First-principles data

- amorphous In-Ga-Zn oxide (In:Ga:Zn = 1:4:1), O atom (neighbours Ga at 1.87 Å (which has 4 O), Zn at 1.97 Å (4 O), Zn at 2.08 Å (4 O), Ga at 2.10 Å (5 O); 2.49 Å from the defect) at interstitial H (charge -1; as H on metal; nearest metals Ga at 1.7 Å, Zn at 1.8 Å, Ga at 2.8 Å, Ga at 3.0 Å and Ga at 3.1 Å): r²SCAN (remark: such values missed their lab check; a learned potential made the glass; usually not the lowest form at this charge) ¹⁷O C_Q -2.78 MHz, EFG asymmetry parameter η 0.29